crystal	symmetry	system	functional	remark	result
α-AlB4Lu	-	geometry optimized at the r²SCAN level, axis convention c < a < b	PBEsol	-	ballistic conductance per unit area across the (111) plane 0.404 ×10¹⁵ S/m²
amorphous In2O3 (a-In2O3)	-	O atom (neighbours In at 2.16 Å (which has 5 O), In at 2.20 Å (5 O), In at 2.22 Å (5 O), In at 2.28 Å (6 O); 2.6 Å from the defect) at an O vacancy (charge +2; the missing O was bonded to 3 In; nearest metals In at 2.2 Å, In at 2.6 Å, In at 2.7 Å, In at 3.4 Å and In at 3.7 Å)	r2SCAN ΔSCF	not checked against measurements; a learned potential made the glass; includes a lasting rearrangement of the glass; without the cell's charged background, about 0.2 eV higher per unit of positive charge	O 1s XPS binding energy shift vs. the mean over O atoms in the defect-free film 0.83 eV
m-HfO2	-	tellurium on the oxygen site (Te_O), O site with Hf coordination number 3 and average bond distance 2.08 Å, supercell moment 0 μB for charge +2, 1 μB for charge +1	HISS	it has rearranged away from the named sites; one charge is never the lowest (negative U); such values missed their lab check	spectral width of the emission at T = 0 K (e⁻ capture, initial q = +2) 0.54 eV
amorphous In-Ga-Zn-O (In:Ga:Zn = 1:2:1)	-	O atom (bonded to 1 In, 1 Ga and 1 Zn; 2.85 Å from the defect) at interstitial H (charge -1; as H on metal; nearest metals Ga at 1.7 Å, Zn at 1.7 Å, Ga at 2.5 Å, Zn at 2.7 Å and Ga at 3.0 Å)	r²SCAN	such values missed their lab check; a learned potential made the glass; usually not the lowest form at this charge; includes a lasting rearrangement of the glass	C_Q (e²qQ/h) of ¹⁷O 5.93 MHz; electric field gradient asymmetry parameter 0.02
zinc blende CSi	-	chromium on the silicon site (Cr_Si), neutral charge state, spin moment 2 μB, defect density 1×10²⁰ cm⁻³	HSE06 (partly with r2SCAN force constants) + T-matrix and Boltzmann transport	the same calculation in r2SCAN missed its lab check; leaves out scattering by the defect's spin or reorientation; from a small supercell, whose images affect the defect strongly	average phonon-defect scattering rate at 2 THz 0.12 ns⁻¹; average phonon-defect scattering rate at 3 THz 0.72 ns⁻¹; average phonon-defect scattering rate at 4 THz 3.2 ns⁻¹; average phonon-defect scattering rate at 6 THz 91 ns⁻¹; average phonon-defect scattering rate at 8 THz 120 ns⁻¹; average phonon-defect scattering rate at 12 THz 56 ns⁻¹
non-crystalline Ta2O5 with 4.7 surface OH groups per square nanometer	-	reaction O-H* + MoO2Cl2 → O-MoO2Cl* + HCl, A = 1.27 nm² per cell	r2SCAN+rVV10	not checked against measurements; one patch of a glass that a learned potential made; other bonds change too; the slab has a lower form	adsorbed-product state energy with respect to the isolated reactants -1.27 eV; overall reaction energy, separated reactants to separated products -0.87 eV; byproduct desorption energy, E_des 0.40 eV
a-SiO2, surface OH number density = 4.1 per nm²	-	etch step (*O)Si(OH)3 + H2O(g) → *OH + Si(OH)4(g) (H2O breaking the last Si-O back bond; once the site has reacted with 1 H2O), 1.45 nm² cell, Si site starting with 1.61, 1.62, 1.63 and 1.64 Å bonds to O	transition-state theory on rev-vdW-DF2//r2SCAN+rVV10	r2SCAN+rVV10 missed its lab check on barriers; a higher saddle may lie on the way; one patch of a glass that a learned potential made; one site of one small amorphous model; the surface is metastable, as it has a lower form	log10 of the reaction rate per free site (s⁻¹) from the gas at 1 Torr and 250 °C -6.2; log10 of the reaction rate per free site (s⁻¹) from the gas at 1 Torr and 600 °C -2.9; log10 of the rate coefficient in s⁻¹ for crossing the activation barrier from the adsorbed state, 25 °C -12.7; log10 of the rate coefficient in s⁻¹ for crossing the activation barrier from the adsorbed state, 250 °C -1.9; log10 of the rate coefficient in s⁻¹ for crossing the activation barrier from the adsorbed state, 600 °C 3.9
symmetric [1-210] tilt GB on the (30-32) plane in hcp Re	-	-	r²SCAN	not checked against measurements	work of decohesion to relaxed, pristine free surfaces 5.68 J m⁻²; single-crystal cleavage work parallel to the boundary planes 6.98 J m⁻²
capacitor at V = 0 (film: wurtzite Al0.67Sc0.33N (0001), both electrodes: TiN (111) with Ti termination)	-	8 cation planes thick, ordered alloy with zigzag chains of the rarer cation, rock-salt TiN strained to fit the film, abrupt single-domain model, with 1 N added for each outermost cation at its top interface	TASK on r2SCAN+rVV10 geometries	not checked against measurements; the electrode is strained by up to 5.6%; an electrode reconstructed; such voltages were far off in lab checks, mostly with the wrong sign	built-in voltage (ΦBn,top − ΦBn,bottom)/q at D = 0 1.00 V
adsorbed O atom on the Si-terminated PtSi(011) surface (axes b < a < c)	-	-	optB88-vdW//rev-vdW-DF2	the same calculation in rev-vdW-DF2 missed its lab check; the surface itself rearranges	formation energy with H2O(g) and H2(g) as reference states -0.56 eV
amorphous HfO2 film on amorphous InGa3Zn2O8	-	O atom (bonded to 2 Ga at 1.86 to 1.87 Å and 1 Zn at 2.00 Å; 3.6 Å into the amorphous InGa3Zn2O8 from the interface) in a stack	PBEsol ΔSCF on HSE06 geometries	atoms' shifts narrowly missed their lab check; one small model of the interface	oxygen 1s binding energy minus its average over the interior of the amorphous InGa3Zn2O8 layer 0.24 eV; initial-state contribution to the O 1s core-level shift relative to the mean line inside the amorphous InGa3Zn2O8 0.22 eV; ΔBE(O 1s) from final-state screening (vs. a-InGa3Zn2O8 interior average) 0.02 eV
surface dissociation step HCN* + * → CH* + N* on Al/Sc-terminated Al3Sc(111)	-	-	harmonic transition-state theory on RPBE//rev-vdW-DF2	-	log10(kf/s⁻¹) at 200 °C 6.0; log10(kf/s⁻¹) at 300 °C 7.3; log10(kf/s⁻¹) at 400 °C 8.2; log10 of the site-normalized backward rate constant in s⁻¹ at unit coverages, 300 °C 2.9; log10 of the reactive sticking coefficient at 300 °C -2.0
β-Si3N4(0001) with F and NH coverages of 6.0 and 6.0 nm⁻²	-	etch step (*N)2(*NH)SiF + HF(g) + HF(g) → (*N)2SiF2···*NH2 + HF(g) (HF adding across the Si-N back bond (to *NH), with a second HF as the proton's relay), simulation cell of 1.50 nm²	transition-state theory on HSE06-D3(BJ)//r2SCAN+rVV10	r2SCAN+rVV10 missed its lab check on barriers; a lower path may exist	log₁₀[k(25 °C)/s⁻¹] for reaction from the adsorbed complex -8.4; log₁₀[k(250 °C)/s⁻¹] for reaction from the adsorbed complex -0.5; log₁₀[k(600 °C)/s⁻¹] for reaction from the adsorbed complex 3.6
centrosymmetric orthorhombic (Pbcn) HfO2 with Nd dopants on 6.25% of the metal sites and dopant-compensating vacancies on 1.56% of the O sites	-	zero pressure, one Hf30Nd2O63 SQS	HSE06 on r2SCAN+rVV10 geometries	not checked against measurements; 4f levels left out	calculated Eg (counting any defect levels) 4.91 eV
rhombohedral Be17Ta2	R-3m	geometry optimized at the r²SCAN level	PBEsol + Boltzmann transport with a constant relaxation time	the same calculation in r2SCAN missed its lab check on Hall coefficients for a constant mean free path	weak-field ordinary Hall coefficient at 295 K with the magnetic field along the a axis 5.06 ×10⁻¹⁰ m³/C; RH (ordinary, B → 0, B ∥ c, T = 295 K, negative if electron-like) 0.966 ×10⁻¹⁰ m³/C; low-field ordinary Hall constant at 295 K, averaged over field directions (positive if hole-like) 3.70 ×10⁻¹⁰ m³/C
NH3 adsorbed on graphite(0001)	-	molecular adsorption, coverage 0.77 nm⁻²	r2SCAN+rVV10	-	net QTAIM charge of the adsorbate 0.00 e; ΔWF on adsorption -0.09 eV